DFT results

Q: What does PBEsol give for a neutral missing Nb atom (v_Nb) in half-Heusler NbCoGe (48-atom simulation cell)?
A: The net spin magnetization integrated over the cell is 1 Bohr magnetons and the highest spin magnetic moment among all atomic sites is 0.216 Bohr magnetons.

Q: What does LDA give for Zn at the Cr position (Zn_Cr) in a sheet of CrPS3Te (on 1 of 6 sublattice sites)?
A: The net spin magnetization integrated over the cell is 14 Bohr magnetons and the highest spin magnetic moment among all atomic sites is 2.928 Bohr magnetons.

Q: What does BEEF-vdW give for a neutral Ga-on-Ti antisite in TiFe2Ga [Fm-3m] (32-atom cell) (remark: doubtful)?
A: The net spin magnetization integrated over the cell is 7.509 Bohr magnetons.

Q: What does PBEsol give for Te substituting for Br in PtCl2Br2 [P-1] (1 in 14)?
A: The net spin magnetization integrated over the cell is 1 Bohr magnetons and the highest spin magnetic moment among all atomic sites is 0.813 Bohr magnetons.

Q: What does LDA give for a neutral missing Tl atom (v_Tl) in TlZnCl3 [C2/m] (30-atom simulation cell) (remark: doubtful: the moment doesn't fit the electron count, so bands are partly filled on this k-mesh)?
A: The net spin magnetization integrated over the cell is 0.867 Bohr magnetons and the highest spin magnetic moment among all atomic sites is 0.217 Bohr magnetons.

Q: What does PBEsol give for a neutral Hf vacancy (site 1 of 2) in CuInHf2O6 [R3] (40-atom cell) (remark: doubtful: a missing or small moment may come from starting with too little spin, or none)?
A: The net spin magnetization integrated over the cell is 0.000 Bohr magnetons and the highest spin magnetic moment among all atomic sites is 0.000 Bohr magnetons.

Task: estimate the r2SCAN result for Ti substituting for Cu in CuInTe2 [I-42d] (1 in 8) (remark: doubtful: the moment doesn't fit the electron count, so bands are partly filled on this k-mesh).
Answer: net spin magnetization integrated over the cell 2.19 Bohr magnetons and highest spin magnetic moment among all atomic sites 1.487 Bohr magnetons

Task: estimate the vdW-DF-cx result for Cr at the In position (Cr_In) in orthorhombic indium monosulfide [Pnnm] (on 1 of 16 sublattice sites).
Answer: net spin magnetization integrated over the cell 3 Bohr magnetons and highest spin magnetic moment among all atomic sites 2.769 Bohr magnetons

Q: What does rVV10 give for Br substituting for S (site 1 of 7) in Hf2Zr2S7Se [P3m1] (1 in 28) (remark: doubtful)?
A: The net spin magnetization integrated over the cell is 0.326 Bohr magnetons and the highest spin magnetic moment among all atomic sites is 0.054 Bohr magnetons.

Q: What does LDA give for a neutral missing Mo atom (v_Mo) in CsFeMo2O8 [P-3m1] (36-atom simulation cell) (remark: not the ground state)?
A: The net spin magnetization integrated over the cell is 15 Bohr magnetons and the highest spin magnetic moment among all atomic sites is 4.043 Bohr magnetons.

Task: estimate the r2SCAN result for Pb at the Li position (Pb_Li) in cation-ordered rocksalt lithium orthoniobate (on 1 of 12 sublattice sites).
Answer: net spin magnetization integrated over the cell 1 Bohr magnetons and highest spin magnetic moment among all atomic sites 0.403 Bohr magnetons

Q: What does HSE06 give for Co at the Pt position (Co_Pt) (6-fold site) in RbPt2S3 [R-3m] (on 1 of 8 sublattice sites) (remark: doubtful)?
A: The net spin magnetization integrated over the cell is 0.500 Bohr magnetons and the highest spin magnetic moment among all atomic sites is 0.129 Bohr magnetons.

Task: estimate the HSE06 result for a neutral missing As atom (v_As) (site 2 of 7) in In7AlPAs7 [Pmm2] (32-atom simulation cell) (remark: doubtful).
Answer: net spin magnetization integrated over the cell 0.000 Bohr magnetons and highest spin magnetic moment among all atomic sites 0.001 Bohr magnetons

Task: estimate the HSE06 result for Co at the Cu position (Co_Cu) in Ag2CuAlSe4 [I-4] (on 1 of 4 sublattice sites) (remark: doubtful).
Answer: net spin magnetization integrated over the cell 2.895 Bohr magnetons

Q: What does HSE06 give for N at the O position (N_O) (next to 2 Cd and 2 Zn) in MgCdZnO3 [P-4m2] (on 1 of 24 sublattice sites)?
A: The net spin magnetization integrated over the cell is 1 Bohr magnetons.

Q: What does TPSS give for Ga substituting for Ge (site 2 of 2) in SiGe2N4 [P21/m] (1 in 8) (remark: doubtful)?
A: The net spin magnetization integrated over the cell is 0.293 Bohr magnetons and the highest spin magnetic moment among all atomic sites is 0.186 Bohr magnetons.